First-principles data

1. a-In–Ga–Zn–O with cation ratio In:Ga:Zn = 2:1:3, O atom (neighbours Zn at 1.94 Å (which has 4 O), Zn at 2.00 Å (4 O), In at 2.11 Å (5 O), In at 2.44 Å (4 O); 3.03 Å from the defect) at an O vacancy with one H 3.0 Å away (charge 0; as H on metal; the missing O was bonded to 2 In and 2 Zn; the metals nearest to the vacant site are In at 1.8 Å, Zn at 2.1 Å, Zn at 2.1 Å, Zn at 2.5 Å and Zn at 3.4 Å): r²SCAN (remark: not checked against measurements; a learned potential made the glass; the structure isn't a minimum in HSE06; this form is never the stable one in HSE06) isotropic ¹⁷O hyperfine coupling -39.5 MHz, principal ¹⁷O hyperfine value (smallest in size) -28.6 MHz, principal ¹⁷O hyperfine value (middle in size) -28.7 MHz, principal ¹⁷O hyperfine value (largest in size) -61.1 MHz
2. monoclinic ZrO2, Sc_{Zr} defect, total magnetic moment 1 μB for q = 0 and 0 μB for q = -1: HISS + one-dimensional multiphonon theory with HSE06 coupling (remark: the same atoms are lower as another defect; the host also self-traps holes; from an extrapolated curve; near or past the s-wave limit, so it only shows fast capture; such values missed their lab check badly, and real capture can be far faster) direct multiphonon capture cross-section at 300 K (hole capture at charge -1) 1.3e-12 cm²